Calculated properties

[PBEsol] Zr2Sc2InGa (space group P-6m2, no. 187) (remark: doubtful: it includes the strain energy of another functional's geometry): E_mix (ref. Sc4InGa and Zr4InGa, both P-6m2) = 89.76 meV atom⁻¹